Calculated properties

crystal  space group  case  functional  net magnetic moment μ [μB/atom]  observed
CoNiSi  F-43m, No. 216  -  PBE  0.52  -
CdCl2-type NiCl2  R-3m  -  LDA (VWN)  0.67  -
TaCrN2  P4/mmm, No. 123  +1.5% biaxial strain in the (001) plane  optB86b-vdW  0.60  -
NaCoZr2Cl11  C2/m, No. 12  -  PBE+U  0.20  -
Mn3Fe3Sn2  P-6m2, No. 187  -3% biaxial strain in the (0001) plane  AM05  1.50  -
NbMn4Ni4As4  I4/m  -  PBE  0.99  -
MnCo2Ge  Fm-3m  on the lattice of MnCo2Si  LDA  1.25  unstrained MnCo2Ge (L2_1, Fm-3m): saturation moment per atom = 1.21 μB
TiAuAg2  P4/mmm, No. 123  -  PBEsol  0.24  -